Calculated properties

Formula	Case	Method	Remark	QTAIM charge of the attacked Zn center [e]	net Bader charge on the departing O [e]	Bader charge on the attacking H atom of the molecule [e]	q_Bader(transferred H) [e]
a-InGaZnO₄	reaction Zn-O + H2 → Zn-H + H-O of one molecule with one Zn-O bond, at one 1.99 Å bond picked for a low product, with the attacked Zn bonded to 4 O, and the leaving O to 1 Ga, 1 Zn and 1 In at angles of 100° and 116° to the bond, at the transition state	r²SCAN+rVV10	a learned potential made the glass; other bonds change too; reducing the cations instead may be far more favourable	1.32	-1.27	-0.03	0.04